Computed values

According to r2SCAN+rVV10, Cs2NaNbBr6 (space group Fm-3m) has a net spin moment of 0.00 Bohr magnetons per atom.

According to r2SCAN, Sr2MnCu3Ge4 (space group P-4m2) has a net spin moment of 0.00 Bohr magnetons per atom.

According to r2SCAN, GaCr4S8 (space group F-43m) has a net spin moment of 0.85 Bohr magnetons per atom.

According to r2SCAN, GdBi2O4Cl (space group P4/mmm) has a net spin moment of 0.00 Bohr magnetons per atom.

At the r2SCAN+U level, Na3Co(CO3)(PO4) (space group P2_1) shows a net spin moment of 0.00 Bohr magnetons per atom.

According to r2SCAN+U, K2CoSi4O10 (space group P-1) has a net spin moment of 0.18 Bohr magnetons per atom.

According to r2SCAN+U, AgNiCl2F3 (space group C2/c) has a net spin moment of 0.00 Bohr magnetons per atom.

At the r2SCAN+rVV10 level, Na2CrTi2Te6 (space group P-1) shows a net spin moment of 0.36 Bohr magnetons per atom.